Crystal & Symmetry & Case & Theory & Average P–Si bond length (3 bonds of the defect P, 64-site supercell, single k-point) [Å] \\
\hline
zincblende SiGe & F-43m & Ga_Si–P_Ge complex, ordered alloy, charge state 0, C_3v symmetry & RPBE at r2SCAN's lattice & 2.329 \\